Within r²SCAN+rVV10, Hf(NEt2)4 adsorbed on bare Mo(110) (not dissociated, surface concentration 0.65E14 cm-2) is found to have a min. d(C–Mo), adsorbate C to surface Mo of 2.66 Å, a min. d(N–Mo), adsorbate N to surface Mo of 2.33 Å, a min. d(H–Mo), adsorbate H to surface Mo of 2.15 Å, a largest Hf-N bond length change upon adsorption of 0.161 Å, a largest C-N bond length change upon adsorption of 0.037 Å and a largest C-H bond length change upon adsorption of 0.031 Å.